{"formula": "CuPt-type AlInP₂", "case": "under biaxial strain of -2% in the (0001) plane", "xc": "PBEsol", "total energy per atom referenced to zero strain [meV atom⁻¹]": 9.414, "⟨σ∥⟩ (tension positive) [GPa]": -3.360}
{"formula": "Al₂CdGeSbAs₃", "sg": "Cm", "xc": "PET-OMat-S (machine-learned potential)", "ΔEf [eV per atom]": -0.2}
{"formula": "AlGaS₂Se", "sg": "Cm", "case": "under biaxial strain of +1% in the (100) plane", "xc": "PBEsol", "atomic volume [Å³ per atom]": 23}
{"formula": "In₃BP₄", "sg": "Amm2", "xc": "PBEsol", "ΔEf [eV per atom]": 0.0}
{"formula": "lanthanum orthoantimonate", "sg": "C2/c", "xc": "MACE-MPA-0+D3(BJ) (machine-learned potential)", "incompressibility [GPa]": 132}
{"formula": "KNaCu2Se2", "sg": "P-3m1", "xc": "PET-OMat-S (machine-learned potential)", "ΔEf [eV per atom]": -0.6}
{"formula": "VGeO₄", "sg": "I4̄", "case": "under uniaxial strain of -1% in the [001] direction", "xc": "HISS", "largest on-site spin moment [μB]": 0.799, "total energy per atom referenced to zero strain [meV atom⁻¹]": 0.293, "stress along the uniaxial loading direction (positive for tension) [GPa]": -0.483}
{"formula": "TlNiRhCd", "sg": "F4̄3m", "xc": "rSCAN", "density of states within about 0.2 eV of the Fermi energy [states/eV per atom]": 0.621, "average vF [10⁵ m/s]": 4.547}